DFT results

## ZnTa2O6 (space group C2), (001) surface, 11.7 Å film
HSE06@PBE results
electron affinity: 1.74 eV

## orthorhombic ordered In₀.₂Ga₀.₈As (space group Imm2), (100) surface, 4.1 Å film
HSEsol results
electron affinity: 3.52 eV

## tetragonal BSbO₄ (space group I4̄), (100) surface, 7.2 Å film
r2SCAN results
electron affinity: 3.52 eV

## tetragonal CdO (space group P4₂/mnm), (100) surface, 12.2 Å film
PBEsol results
electron affinity: 5.44 eV

## tetragonal ordered Ge₀.₅Si₀.₅O₂ (space group P4̄2₁m), (001) surface, 11.2 Å film
PBEsol results
electron affinity: 5.39 eV

## high-temperature LaBO₃, (010) surface, 7.7 Å film
PBE+D4 results
electron affinity: 2.59 eV

## θ-Al₂O₃ (space group C2/m), (100) surface, 11.6 Å film
PBE0@PBE results
electron affinity: 1.88 eV
measured: Al2O3 (phase not stated): electron affinity 1.92 eV

## FePS₃, neutral missing P atom (VP) in a sheet, 30-atom cell
PBEsol results
electron affinity: 4.91 eV